Simulation summary

Within PBEsol on HSE06 geometries, Al substituting for Si paired with B substituting for Si in 3C-carborundum [F-43m, No. 216] (3C polytype, charge -1, spin 1/2, about Cs symmetry, nucleus: B with 4 C at 1.69 to 1.86 Å, part of the defect, 1.69 Å from the atom with the most spin) is found to have a ¹¹B isotropic HFCC of -9.68 MHz, a b(¹¹B) (A∥ = a + 2b) of 2.07 MHz, a C_Q(¹¹B) of 1.01 MHz and an atomic spin population (Voronoi partitioning) of 0.017 electrons.
Within DD-PBE0 on HSE06 geometries, Mn substituting for B in c-boron nitride (charge +2, spin 1, about Td symmetry, nucleus: B with 4 N at 1.55 to 1.57 Å, 4.44 Å from the atom with the most spin, mean of 12 alike) is found to have a ¹¹B isotropic HFCC of 0.32 MHz, a b(¹¹B) (A∥ = a + 2b) of 0.29 MHz, a C_Q(¹¹B) of -0.22 MHz and an atomic spin population (Voronoi partitioning) of 0.001 electrons.
B substituting for Al paired with Zr substituting for Al in aluminium nitride (charge -1, spin 1, about Cs symmetry, nucleus: B with 3 N at 1.45 to 1.54 Å, part of the defect, 2.98 Å from the atom with the most spin) was studied in PBEsol on HSE06 geometries (remark: sensitive to the k-mesh), where its ¹¹B isotropic HFCC equals 23.5 MHz, its b(¹¹B) (A∥ = a + 2b) equals 1.41 MHz, its C_Q(¹¹B) equals 3.25 MHz and its atomic spin population (Voronoi partitioning) equals 0.023 electrons.